Simulation summary

crystal, symmetry, method, remark, result
SrPdGe, P213, DFT-r2SCAN, "metallic, and in good metals electrons carry most of the heat", bulk-to-shear modulus ratio 3.79; longitudinal wave speed c_L 3.89 km s⁻¹; transverse acoustic velocity 1.72 km s⁻¹; average acoustic velocity 1.94 km s⁻¹; Debye temperature θ_D 199 K; glass limit of κ_lat 0.49 W/(m·K)
Pt3Sn2Ge2, C2/m, DFT-r2SCAN, -, average volume of platinum atoms by Bader partitioning 22.1 Å³; average volume of tin atoms by Bader partitioning 21.0 Å³; average volume of germanium atoms by Bader partitioning 15.2 Å³
Mo₅SiP₂, "Immm, #71", DFT-r2SCAN, -, volume-specific absorption cross-section σ_abs/V of a small sphere in H₂O (400–700 nm) 9.2 μm²/μm³; volume-specific absorption cross-section σ_abs/V of a small sphere in H₂O (700–1350 nm) 5.1 μm²/μm³
yttrium metaphosphate (YP₃O₉), "C222₁, #20", r2SCAN with spin–orbit coupling, -, valence-band spin splitting Δ_v 1 meV; magnitude of the conduction-band spin splitting 0.00 meV
Mg₄AuSn, "R3̄m, #166", DFT-r2SCAN, -, density of states at the Fermi level with spin-orbit coupling 0.37 per eV per atom
La2ZnGa3Al4, P-4m2, DFT-r2SCAN, -, formation energy from the elements -0.5 eV atom⁻¹
RbBe₂ScCl₈, "R3̄, #148", r2SCAN+rVV10, -, m_n* parallel to the (001) plane 5.7 m₀
GdBiO2S, P3m1, DFT-r2SCAN, -, absolute local spin moment on Gd including SOC 6.84 Bohr magnetons
Zr₃BiTe, "P2₁/m, #11", r2SCAN+rVV10, -, product of resistivity and electron mean free path along the least favourable axis 30.3 ×10⁻¹⁶ Ω m²
K₂TiAt₆, "Fm3̄m, #225", r2SCAN with spin–orbit coupling, -, valence-band spin splitting Δ_v 0.00 meV; coefficient α of the SOC-induced valence-band spin splitting 0.00 eV Å; magnitude of the conduction-band spin splitting 0.00 meV; spin-splitting coefficient α for conduction electrons 0.00 eV Å
Zn₃ScGaO₆, "R3m, #160", DFT-r2SCAN, -, elastic modulus c11 258 GPa; elastic modulus c12 141 GPa; elastic modulus c13 117 GPa; elastic modulus c33 275 GPa; elastic modulus c44 49.0 GPa; elastic modulus c14 -4.1 GPa
ScCu₁₂, "I4/mmm, #139", DFT-r2SCAN, -, formation energy from the elements 0.0 eV atom⁻¹